Calculated properties

| compound | space group | system | theory | result |
|---|---|---|---|---|
| Ca2Fe(PO4)2·4H2O(100) | P-1 | top layer O, then H | r²SCAN+U | perpendicular relaxation of the outermost oxygen atoms away from the slab's central plane -0.08 angstrom |
| Ni2UGe2(101) | I4/mmm | top layer half a layer of U, then Ni | r2SCAN | perpendicular relaxation of the outermost uranium atoms away from the slab's central plane -0.32 angstrom |
| MgTi2(PO4)3 | R-3c | (11-26) surface, ending in O over O and 4 O | r2SCAN | perpendicular relaxation of the outermost oxygen atoms away from the slab's central plane -0.49 angstrom |
| GaAgSr(11-22) | P-6m2 | top layer GaAgSr, then GaAgSr | r2SCAN | perpendicular relaxation of the outermost gallium atoms away from the slab's central plane -0.63 angstrom; perpendicular relaxation of the outermost silver atoms away from the slab's central plane -0.36 angstrom; perpendicular relaxation of the outermost strontium atoms away from the slab's central plane 0.07 angstrom |
| CrP3O9(001) | P21/c | top layer O (out of 3 O), then CrO (out of CrO3), O, O, P, P, half a layer of O, O, O (out of CrO2), 2 O (out of 3 O) and P | r²SCAN+U | perpendicular relaxation of the outermost oxygen atoms away from the slab's central plane -0.05 angstrom |
| ferroelectric Nb2Bi2SrO9(110) | - | top layer O, then Bi, O and NbO | r2SCAN | perpendicular relaxation of the outermost oxygen atoms away from the slab's central plane -0.17 angstrom |
| LaRu2Al2B | P4/mmm | (101) surface, ending in half a plane of RuB over Al | r2SCAN | perpendicular relaxation of the outermost ruthenium atoms away from the slab's central plane -0.21 angstrom; perpendicular relaxation of the outermost boron atoms away from the slab's central plane -0.07 angstrom |
| PtK2Te2(010) | Immm | top layer Te, then K2Pt | r²SCAN+rVV10 | perpendicular relaxation of the outermost tellurium atoms away from the slab's central plane -0.09 angstrom |
| SnCoTm(100) | Pnma | top layer Tm, then Co | r2SCAN | perpendicular relaxation of the outermost thulium atoms away from the slab's central plane -0.27 angstrom |
| GaPdYb(100) | Pnma | top layer Yb, then Ga | r2SCAN | perpendicular relaxation of the outermost ytterbium atoms away from the slab's central plane -0.12 angstrom |
| Pt2Pd(101) | I4/mmm | top layer half a layer of Pd, then Pt | r2SCAN | perpendicular relaxation of the outermost palladium atoms away from the slab's central plane -0.11 angstrom |
| MgAg3F6(001) | P21/c | top layer Ag, then F | r2SCAN | perpendicular relaxation of the outermost silver atoms away from the slab's central plane -0.38 angstrom |